Task: estimate the B3LYP-D4/C-PCM result for the fourth transition state in the aqueous cleavage of the Ge-O bond of GeF3-OSi(OH)3 (a cluster model of a silicate of Ge) by HCl (3 further explicit waters, etchant at 1 mol/L, its parts already together, associative path; at this point: H transfer).
Answer: Ge-O distance (bond to the leaving group) 2.135 Å and magnitude of the imaginary frequency 264 cm-1

Task: estimate the B3LYP-D4/C-PCM result for the first transition state in the aqueous cleavage of the Ge-O bond of GeF3-OSi(OH)3 (a cluster model of a silicate of Ge) by acid hydrolysis with H3O⁺ (3 further explicit waters, etchant at 1 mol/L, associative path; at this point: Ge-O forms and H transfer).
Answer: Ge-O distance (bond to the leaving group) 1.721 Å, magnitude of the imaginary frequency 387 cm-1, Ge-O distance (forming bond) 2.429 Å and angle between the forming bond and the bond to the leaving group 85 degrees

Task: estimate the B3LYP-D4/C-PCM result for the second transition state (TS2) on the pathway in which OH⁻ attacks Ge(OGeH3)(OH)2-OGeH3 (a cluster representing GeO2) in water and breaks its Ge–O bond (3 further explicit waters, etchant at 1 mol/L, associative path; at this point: Ge-O breaks).
Answer: Ge-O distance (bond to the leaving group) 2.592 Å and magnitude of the imaginary frequency 111 cm-1

Q: What does B3LYP-D4/C-PCM give for TS4 of Ge-O bond breaking in Ge(OH)-OGeOH (GeO cluster model) by HCl in water (3 further explicit waters, etchant at 1 mol/L, its parts already together, associative path; at this point: Ge-Cl forms and Ge-O breaks)?
A: The Ge-O distance (bond to the leaving group) is 2.231 Å, the magnitude of the imaginary frequency is 52 cm-1, the Ge-Cl distance (forming bond) is 2.733 Å and the angle between the forming bond and the bond to the leaving group is 158 degrees.